{"compound": "bare θ-TaN(0001), ending in Ta", "system": "surface Ta atom (bonded to H and 3 N, and to C of the adsorbate; level with the adsorbate-free surface's top heavy atom) beside reacted SiMe3(NMe2) (split into C4H12NSi (on Ta), CH2 (on Ta) and H (on Ta)), areal coverage of 1.12 per square nanometer", "method": "r2SCAN on r2SCAN+rVV10 geometries", "remark": "the surface is metastable, as it has a lower form; other products may be lower", "Bader charge of Ta (ground state) [e]": 1.04, "Bader charge of Ta (with the core hole, counting its charge) [e]": 0.44}